DFT results

Within r²SCAN+rVV10, pyridine adsorbed on InP(100)-(2×2), ending in P dimers with one H each (coverage 0.72 per nm², intact) is found to have a shortest bond from adsorbate N to surface In of 2.58 Å. Within r²SCAN+rVV10, Sn(NMe2)4 adsorbed on fluorinated bixbyite In2O3(111), with 3.4 bridging F per nm² (coverage 0.56 × 10¹⁴ cm⁻², molecular state) (remark: a bond of the surface opens) is found to have a shortest bond from adsorbate N to surface In of 2.31 Å, a shortest bond from adsorbate Sn to surface F of 2.16 Å, a largest change in Sn-N bond length on adsorption of 0.152 Å, a largest change in C-N bond length on adsorption of 0.040 Å and a largest change in C-H bond length on adsorption of -0.015 Å.